Simulation summary

## Ni2CaO4 (C2/m)
r2SCAN+U results
mass density: 4.68 g/cm^3

## SrMnTi(PO4)3 (Cc)
r2SCAN+U results
mass density: 3.36 g/cm^3

## Cr3NbP6O24 (R3)
r2SCAN+U results
mass density: 3.13 g/cm^3

## Al3Pt4Sc2 (Cmce)
r2SCAN results
remark: elastically unstable
mass density: 10.6 g/cm^3

## Ga6ZnY (Cmmm)
r2SCAN results
mass density: 6.40 g/cm^3

## Al10Mn2Zr (Cmcm)
r2SCAN results
mass density: 3.89 g/cm^3

## Sn5Mg2 (P4/mbm)
r2SCAN results
mass density: 6.00 g/cm^3

## PbAs2F12 (P-4m2)
r2SCAN+rVV10 results
mass density: 4.31 g/cm^3

## Al3CuFe2 (P4/mmm)
r2SCAN results
mass density: 5.74 g/cm^3

## TlAl(SO4)2 (thallium aluminum sulfate) (P-3m1)
r2SCAN results
mass density: 4.06 g/cm^3

## TiNi2 (I4/mmm)
r2SCAN results
remark: elastically unstable
mass density: 7.52 g/cm^3

## Al2Ga7 (P-31m)
r2SCAN results
remark: elastically unstable
mass density: 5.79 g/cm^3

## Al2Ag7Sr3 (R-3m)
r2SCAN results
mass density: 6.66 g/cm^3

## SrPtCuGa2 (P4/nmm)
r2SCAN results
mass density: 8.34 g/cm^3

## Zn6PtIrBa2 (Fm-3m)
r2SCAN results
mass density: 7.54 g/cm^3

## NiMg3La4 (P4/mmm)
r2SCAN results
mass density: 4.93 g/cm^3